Computed values

1. triclinic MnAu2Ag6 in P-1, uniaxial strain ε = +1% along [100]: DFT (PBEsol) longest center-to-vertex distance in the Au coordination polyhedron 2.930 Å, average transverse strain -0.404 %
2. tetragonal Pb3Be2S5 in I4/mmm: DFT (PBEsol) conduction-band effective mass 0.18 m0
3. wurtz-stannite Cu2CdSiS4, ε_biax = +1.5% in the (010) plane: PBEsol0 calculated Eg^dir 2.866 eV; vs experiment: unstrained Cu2CdSiS4 (orthorhombic, Pmn21): band gap 2.45 eV
4. cubic TaRuCoGa in F-43m: DFT-LDA calculated band gap Eg 0.00 eV
5. trigonal BaRhO6Br in P312: TASK mh* (harmonic average over directions) 2.349 m0
6. monoclinic C8H4Cl2N2 in C2/c, at 2 gigapascals: HSE06+D3(BJ) calculated band gap Eg 3.12 eV
7. monoclinic Ni2CuS6 in C2/m: r2SCAN+rVV10 V/N 16.0 Å³ per atom
8. monoclinic CsCr5Se8 in C2/m, at 2 gigapascals: r2SCAN meta-GGA maximum local spin moment 3.171 μ_B
9. cubic LiHfCoGe in F-43m, using the LiHfIrGe cell parameters: WC maximum local spin moment 0.000 μ_B
10. tetragonal Ba2ScBiO6 in P4/mmm, ordering with P4/mmm symmetry, 67% of pairs unlike: r2SCAN meta-GGA theoretical density 6.966 g/cm³, average nearest-neighbor distance ⟨dNN⟩ 2.263 Å
11. orthorhombic NiPdZn10 in Imm2: DFT-LDA density of electronic states g(E) within roughly 0.4 eV on either side of the Fermi level 0.284 states/eV per atom
12. orthorhombic C2N2S2Se in Pnma, at 1.5 gigapascals: r2SCAN+D4 conduction-band effective mass 0.73 m0
13. trigonal Ni5BiIn9 in P31m: HSE12s V/N 19.9 Å³ per atom
14. CoNiSi2 in Pmc21, +1% biaxial strain in the (001) plane, other dimensions held: r2SCAN+rVV10 density of electronic states g(E) within roughly 0.2 eV on either side of the Fermi level 0.317 states/eV per atom
15. monoclinic Sc2PdSi2 in C2/m, uniaxial strain ε = +1.2% along [001]: MS0 calculated band gap Eg 0.00 eV
16. cubic germane in I-43m: r2SCAN+D3(BJ) (remark: doubtful: two programs disagree under rev-vdW-DF2) V/N 13.9 Å³ per atom
17. monoclinic Na2BaSrB2O6 in Cm, ε_biax = +2% in the (100) plane: DFT (PBEsol) strain-induced change in total energy 3.820 meV per atom, ⟨σ∥⟩ (tension positive) 2.566 GPa
18. rhombohedral Ag6Si in R-3m: HSE06 hybrid DFT density of electronic states g(E) within roughly 0.2 eV on either side of the Fermi level 0.232 states/eV per atom
19. orthorhombic Cu3SbTe4 in Pmm2, ordered, space group Amm2: DFT (PBEsol) formation energy 0.02 eV/atom
20. trigonal HfNbCS in P-3m1: DFT (PBEsol) V/N 13.9 Å³ per atom
21. rhombohedral NiCu3Al3 in R3m: PET-OMat-S (machine-learned potential) (remark: without LO-TO splitting) highest-frequency Γ mode without LO–TO splitting 320 cm⁻¹
22. orthorhombic PtPdGe2 in Pmn21, ε_biax = -0.75% in the (001) plane: HLE17 density of electronic states g(E) within roughly 0.2 eV on either side of the Fermi level 0.283 states/eV per atom
23. hexagonal NpAlGa in P63/mmc: PBEsol+SOC total magnetic moment per atom 1.02 Bohr magnetons per atom
24. tetragonal Ca3YPt4 in I4/mmm, uniaxial strain ε = -1.5% along [001]: HSE06 hybrid DFT V/N 21.1 Å³ per atom
25. tetragonal AgIn3N2Se2 in P-4m2: DFT (PBEsol) formation energy -0.11 eV/atom
26. triclinic Cd2Ga2Sn3 in P-1: DFT (PBEsol) calculated band gap Eg 0.00 eV
27. monoclinic Sr2Ti3O8 in C2/m: r2SCAN meta-GGA formation energy -3.42 eV/atom
28. orthorhombic YCo in Cmcm, uniaxial strain ε = -1% along [100]: PET-OMAD-S (machine-learned potential) V/N 19.1 Å³ per atom
29. orthorhombic Fe5Co6Ga in Cmmm: MACE-MPA-0 (machine-learned potential) formation energy -0.11 eV/atom
30. V7Cu in I4/mmm: PET-OMAD-S (machine-learned potential) formation energy 0.06 eV/atom
31. rhombohedral Ir3Zn4 in R-3m: DFT (PBEsol) theoretical density 13.59 g/cm³, average nearest-neighbor distance ⟨dNN⟩ 2.502 Å, unit-cell parameter a 4.226 Å, lattice parameter c 19.86 Å, avg. 1NN shell distance (Zn site) 2.775 Å
32. cubic Nb12As3P in Fm-3: PET-MAD-S 1.6 (machine-learned potential) aggregate compressional wave velocity VP 5.537 km s⁻¹, speed of sound (shear waves, polycrystal) 3.140 km s⁻¹, Debye temperature from elastic constants 406.6 K